DFT results

## Ga2 Hf3 Ni4 Sb2 Zr1 (space group C2)
PET-OMat-S (machine-learned potential) results
cell volume per atom: 18.0 Å³/atom

## Cr2 H4 K2 Mg1 O10 (space group P-1)
AM05 results
calculated widest DOS gap near the Fermi level E_F: 3.008 eV
calculated energy separation between the highest filled and lowest empty states: 3.008 eV

## Sb2 Sn1 Zn1 (space group I-42d), Nb(Sn), 1 in 8
AK13 results
remark: doubtful: the moment doesn't fit the electron count, so bands are partly filled on this k-mesh
calculated widest DOS gap near the Fermi level E_F: 0.416 eV
calculated energy separation between the highest filled and lowest empty states: 0.000 eV
experiment: undoped Sb2 Sn1 Zn1 (chalcopyrite, I-42d): band gap 0.4 eV

## SrCaAg2As2 (space group P-3m1), neutral Ag-on-As antisite, 24-atom cell, from the pure elements
HSE06 results
remark: doubtful: it includes the strain energy of another functional's geometry
formation energy E_f: 2.80 eV

## Na2AgAsS4 (space group I-4)
PBEsol results
bulk elastic modulus: 31 GPa

## Pt2 S4 Te2 V1 (space group C2/m)
r²SCAN+D3(BJ) results
cell volume per atom: 21.5 Å³/atom

## La1 Rb1 S2 (space group R-3m)
PBEsol results
calculated minimum direct band gap: 2.708 eV

## cubic perovskite BaNbO3 (space group Pm-3m), N(O), 1 in 24
LDA results
near-Fermi-level density of states (DOS, window half-width ≈ 0.4 eV): 0.257 states/eV per atom

## CoNiCu4 (space group Cm)
EAM (force field) results
remark: without LO-TO splitting
highest Γ-point phonon frequency: 279 1/cm

## In3GaAs4 (space group P-4m2), neutral As interstitial, 32-atom cell
r²SCAN0 results
remark: doubtful
net magnetic moment of the simulation cell (spin only): 1 Bohr magnetons

## As1 Hf1 Mg1 Pt2 Sb1 (space group Fdd2)
r2SCAN results
crystal density: 10.85 g/cm3
nearest-neighbor distance averaged over all atoms: 2.664 angstrom
unit-cell parameter a: 8.754 angstrom
length of lattice vector b: 8.850 angstrom
cell parameter along the c axis: 12.48 angstrom
average nearest-neighbor distance around Sb (CN = 10): 2.962 angstrom

## HfTi4C5 (space group I4/m), (100) surface, 10.3 Å film
HSE06 results
remark: doubtful: it includes the strain energy of another functional's geometry
surface energy per unit area: 2.58 J/m2

## B3 Ir2 (space group P63/mmc), neutral Va(B) (6-fold site), 70-atom cell
r2SCAN results
near-Fermi-level density of states (DOS, window half-width ≈ 0.4 eV): 0.219 states/eV per atom

## Ag2BiO3 (space group Pc)
AM05 results
remark: doubtful: it includes the strain energy of another functional's geometry
formation enthalpy: -0.51 eV/atom

## CmPd3 (space group Pm-3m)
PBEsol results
remark: not the ground state
near-Fermi-level density of states (DOS, window half-width ≈ 0.2 eV): 0.487 states/eV per atom
average Fermi velocity: 4.405 10⁵ m/s
spin polarization near the Fermi level: 2.42 %
highest spin moment of any atom: 6.587 Bohr magnetons

## fergusonite LaNbO4(110), 4.9 Å film
HSE06 results
ionization potential: 7.84 eV

## Ge2 Ru1 Zr2(100) (space group P4/mbm), 12.9 Å film
HSE06 results
remark: doubtful: it includes the strain energy of another functional's geometry
surface energy per unit area: 2.15 J/m2

## Ag2 In1(001) (space group Cmcm), 12.0 Å film
r2SCAN results
work function Φ: 4.28 eV

## Cr6 W7(10-11) (space group R-3m), 12.4 Å film
HISS results
calculated E_g: 0.00 eV

## Ag5 Pt3 (space group R-3m), neutral Va(Pt), 32-atom cell, Pt-rich
HSE06 results
remark: doubtful: it includes the strain energy of another functional's geometry
formation energy E_f: 1.60 eV

## C2 Pt1 U2 (space group I4/mmm), Zr(U), 1 in 10
PBEsol results
unit-cell parameter a: 3.463 angstrom
cell parameter along the c axis: 12.37 angstrom
average of the 5 shortest interatomic distances from the doping site: 2.362 angstrom
ΔV/V (per-atom volumes): -1.056 %

## Be4CdTe5 (space group I-4m2), (100) surface, 6.1 Å film
HSE06 results
surface energy per unit area: 0.39 J/m2

## Ag1 O7 Sc1 V2 (space group C2), W(V), 1 in 6
WC results
calculated energy separation between the highest filled and lowest empty states: 0.025 eV

## Al2TaNbO8 (space group C2)
DSH results
calculated widest DOS gap near the Fermi level E_F: 5.182 eV
calculated energy separation between the highest filled and lowest empty states: 5.182 eV

## F2 Fe2 O1 Se2 Sr2(100) (space group I4/mmm), 4.0 Å film
r2SCAN results
surface energy per unit area: 0.66 J/m2

## B1 Fe1(100) (space group Cmcm), 8.5 Å film
PBEsol results
nearest-neighbor distance averaged over all atoms: 1.935 angstrom
separation of the film's two opposite outermost atomic planes: 6.985 angstrom
minimum atomic pair distance r_min: 1.759 angstrom

## Hg1 Se6 Zn5 (space group P1), neutral Va(Zn) (site 1 of 5), 24-atom cell, from the pure elements
PET-OMAD-S+D3(BJ) (machine-learned potential) results
formation energy E_f: 2.96 eV

## hexagonal Cu3P
r2SCAN results
unit-cell parameter a: 6.909 angstrom
cell parameter along the c axis: 7.131 angstrom
experiment: a = 6.954, c = 7.149 Å (hP24)

## Cs4 O4 Rh1(100) (space group I4/m), 8.6 Å film
r²SCAN+D3(BJ) results
remark: not the ground state
net magnetization: 0.33 Bohr magnetons per atom

## Cu1 Sc3 Si2 Zn3 (space group P31m)
MS-PBEl results
near-Fermi-level density of states (DOS, window half-width ≈ 0.4 eV): 0.298 states/eV per atom

## Al9 Mo1 Ti1 W1 (space group Fmm2)
HSE06 results
near-Fermi-level density of states (DOS, window half-width ≈ 0.4 eV): 0.252 states/eV per atom

## Tl2SeI4 (space group I4/mmm), (101) surface, 11.7 Å film
r2SCAN results
surface energy per unit area: 0.07 J/m2